Calculated properties

formula; symmetry; system; functional; remark; result
Sr4Te3; R-3m; +2% uniaxial strain along [11-20]; r2SCAN meta-GGA; -; lowest optical phonon frequency at Γ (imaginary shown as negative) 37.43 cm⁻¹
Pt2 Rh1 Sc1; No. 123; under uniaxial strain of +2% in the [100] direction; revTPSS; -; "D(E) averaged from about 0.2 eV below to about 0.2 eV above EF 0.811 states/eV per atom; mean magnitude of the group velocity on the Fermi surface 4.312 10⁵ m/s; strain energy 3.923 meV per atom; uniaxial tensile stress (negative in compression) 4.415 GPa"
Fe3IrN; Pm-3m; -; r2SCAN+rVV10; -; computed band-gap energy 0.00 eV
Ti6In2N; P4/mmm; -; MACE-MPA-0 (machine-learned potential); -; "elastic constant C44 87.81 GPa; Hill-averaged Poisson ratio 0.287; aggregate compressional wave velocity VP 5.517 km s⁻¹; polycrystalline shear wave velocity 3.016 km s⁻¹; θD from elastic constants 394.4 K"
Ti6TaAlC4; P-6m2; -; DFT (PBEsol); -; ΔEf -0.74 eV per atom
SbCrO3; R3c; -; DFT (PBEsol); -; magnetic moment per atom 0.00 μB per atom
La4SnSe3; I4/mmm; +1.6% uniaxial strain along [100], other dimensions held; r2SCAN+SOC; -; computed band-gap energy 0.00 eV
S3 Se1 Sn1 V1; No. 156; fixed SnTaS3Se cell; r2SCAN+rVV10; without LO-TO splitting; highest optical phonon frequency at Γ 351 cm⁻¹
Al3 As1 In1 N3; No. 160; -; HSE06 hybrid DFT; -; D(E) averaged from about 0.2 eV below to about 0.2 eV above EF 0.080 states/eV per atom
Cr1 Cu1 Te4; No. 10; ε_biax = +3% in the (100) plane; MACE-MPA-0 (machine-learned potential); -; lowest optical phonon frequency at Γ (imaginary shown as negative) 46.71 cm⁻¹
Al3 B1 N2 Sb2; No. 156; -; HISS; -; lowest optical phonon frequency at Γ (imaginary shown as negative) 36.02 cm⁻¹
NbCr3C4; Pm-3m; -; r2SCAN meta-GGA; -; mean atomic volume 9.7 Å³/atom
Co3 W1; No. 139; -; PBEsol+DMFT; -; "highest long-lived on-site d-electron moment in the paramagnetic (PM) phase 0.449 μ_B; max. instantaneous d moment 1.496 μ_B; quasiparticle mass enhancement factor m*/mb 1.591"
N4 Si1 Sn1 Zn2; No. 82; -; r2SCAN meta-GGA; -; mean atomic volume 11.8 Å³/atom
F6 In1 La1; No. 225; +2% biaxial (001) strain at constant perpendicular cell length; DSH+SOC; -; computed band-gap energy 12.15 eV
Au1 Cs1 Se3; No. 15; +1.2% [001]/[010] shear strain; DFT (PBEsol); doubtful; "mean electronic dielectric constant ε∞ 8.639; static refractive index n(0) averaged over directions 2.939"
Hf4CN3; Pmmm; -; DFT (PBEsol); -; electron-phonon resistivity at 300 K 12.3 micro-ohm cm
Au3Hg2; I4/mmm; -; DFT-LDA; doubtful; D(E) averaged from about 0.2 eV below to about 0.2 eV above EF 0.327 states/eV per atom
La1 Pt3; No. 221; -; WC+SOC; doubtful; mean magnitude of the group velocity on the Fermi surface 3.827 10⁵ m/s
Cs2CaCd2S4; C2/m; +1.2% uniaxial strain along [100]; r2SCAN meta-GGA; -; computed minimum vertical band gap 2.465 eV
Ag1 Cu1; No. 59; fixed AuAg cell; mBEEF; -; "D(E) averaged from about 0.2 eV below to about 0.2 eV above EF 0.281 states/eV per atom; mean magnitude of the group velocity on the Fermi surface 11.02 10⁵ m/s"
CrB-type YSi; -; under uniaxial strain of -0.8% in the [100] direction; r2SCAN meta-GGA; without LO-TO splitting; highest optical phonon frequency at Γ 336 cm⁻¹
ordered Rb0.8K0.2H; No. 166; ε_biax = -3% in the (0001) plane; DSH; -; computed minimum vertical band gap 5.835 eV
F3 Sn1 Tl1; No. 148; -; r2SCAN+rVV10; -; lowest optical phonon frequency at Γ (imaginary shown as negative) 47.36 cm⁻¹